DFT-r2SCAN predicts that the P21/c monoclinic phase of HfO₂ with Ni dopants at 6.25% of cation sites and charge-neutralizing O vacancies at 3.12% of sites (zero stress, one Hf₃₀Ni₂O₆₂ special quasirandom structure (SQS)) (remark: not checked against measurements) has a mean optical permittivity of 4.51.
DFT-PBEsol gives tetragonal (P42/nmc) ZrO2 with Se on 1.56% of the anion sites (relaxed lattice, Zr₃₂O₆₃Se simulation cell) (remark: not checked against measurements; the tetragonal cell is distorted, and is tetragonal only on average; the cell is held, and may deform if free) a mean optical permittivity of 5.66.
DFT-r2SCAN gives t-HfO₂:La (P42/nmc) with 12.5% La on the cation sublattice and 3.12% charge-compensating V_O on the O sublattice (+2% biaxial strain relative to the polar phase's (111) plane, lowest-energy orientation for this phase, one Hf₂₈La₄O₆₂ SQS cell) (remark: not checked against measurements; the tetragonal cell is distorted, and is tetragonal only on average) a mean optical permittivity of 4.62.
DFT-PBEsol gives monoclinic HfO₂ (P21/c) alloyed with In and Nb at 3.12% and 3.12% of the metal sites, respectively (zero stress, one Hf₃₀InNbO₆₄ special quasirandom structure (SQS)) (remark: not checked against measurements) a mean optical permittivity of 5.02.
r2SCAN+rVV10 predicts that tetragonal (P42/nmc) ZrO2 with Sc on 6.25% of the cation sites and compensating vacancies on 1.56% of the O sites (clamped to the polar phase's (111) plane at -1% biaxial strain, in its own lowest orientation, one quasi-random Zr30Sc2O63 cell) (remark: not checked against measurements) has a mean optical permittivity of 5.07.
DFT-HSE06 gives monoclinic (P21/c) ZrO2 with Ti on 6.25% of the cation sites (stress-free, one quasi-random Zr30Ti2O64 cell) (remark: not checked against measurements) a mean optical permittivity of 4.59.
DFT-PBEsol predicts that strontium-substituted ZrO₂ in the ferroelectric o-phase (Pca21) with a cation doping level of 6.25%, a compensating vacancy concentration of 3.12% of O sites and sequential dopant filling of adjacent (001) cation layers (relaxed lattice, Zr₃₀Sr₂O₆₂ simulation cell) (remark: not checked against measurements) has a mean optical permittivity of 5.36.
DFT-HSE06 gives tetragonal (P42/nmc) Hf0.75Zr0.25O2 with uncompensated vacancies on 4.69% of the O sites (stress-free, one quasi-random Hf24Zr8O61 cell) (remark: not checked against measurements) a mean optical permittivity of 5.09.
DFT-r2SCAN predicts that t-ZrO₂:Co (P42/nmc) with 6.25% Co on the cation sublattice and 3.12% charge-compensating V_O on the O sublattice (zero stress, one Zr₃₀Co₂O₆₂ special quasirandom structure (SQS)) (remark: not checked against measurements) has a mean optical permittivity of 5.03.
r2SCAN+rVV10 predicts that tetragonal (P42/nmc) Hf0.5Zr0.5O2 (clamped to the polar phase's (011) plane at +1% biaxial strain, in its own lowest orientation, one quasi-random Hf16Zr16O64 cell) (remark: not checked against measurements) has a mean optical permittivity of 4.89.
DFT-r2SCAN predicts that tetragonal (P42/nmc) ZrO2 with La on 6.25% of the cation sites, Ge on 3.12% of the cation sites and compensating vacancies on 1.56% of the O sites (stress-free, one quasi-random Zr29La2GeO63 cell) (remark: not checked against measurements; the tetragonal cell is distorted, and is tetragonal only on average) has a mean optical permittivity of 4.99.
r2SCAN+rVV10 predicts that polar orthorhombic (Pca21) ZrO2 with C on 6.25% of the cation sites (stress-free, one quasi-random Zr30C2O64 cell) (remark: not checked against measurements) has a mean optical permittivity of 4.89.